{"formula": "cubic intermetallic Ti3Cu", "sg": "Pm-3n", "xc": "EAM (force field)", "remark": "without LO-TO splitting", "top optical phonon [cm⁻¹]": 439}
{"formula": "rock-salt ZrN", "sg": "Fm-3m", "case": "+6.75% shear strain between [001] and [110]", "xc": "optPBE-vdW", "remark": "without LO-TO splitting", "top optical phonon [cm⁻¹]": 479}
{"formula": "Rb2ZrCl2Br4", "sg": "C2/m", "xc": "PET-MAD-S 1.6+D3(BJ) (machine-learned potential)", "remark": "without LO-TO splitting", "top optical phonon [cm⁻¹]": 313}
{"formula": "SrThF6", "sg": "R-3", "xc": "r²SCAN", "remark": "without LO-TO splitting", "top optical phonon [cm⁻¹]": 560}
{"formula": "tetragonal ordered Sn0.125Ge0.125Si0.75", "sg": "P-42m", "case": "biaxially strained by -1.2% in the (001) plane", "xc": "PET-OMAD-S (machine-learned potential)", "remark": "without LO-TO splitting", "top optical phonon [cm⁻¹]": 472}
{"formula": "hexagonal intermetallic LaAg2Al3", "sg": "P6/mmm", "xc": "MACE-MPA-0 (machine-learned potential)", "remark": "without LO-TO splitting", "top optical phonon [cm⁻¹]": 320}
{"formula": "tetragonal intermetallic NbAu", "sg": "P4/nmm", "xc": "rev-vdW-DF2", "remark": "without LO-TO splitting", "top optical phonon [cm⁻¹]": 233}
{"formula": "trigonal Pb2MnI6 (lead manganese iodide)", "sg": "P-31m", "xc": "rVV10", "remark": "without LO-TO splitting", "top optical phonon [cm⁻¹]": 127}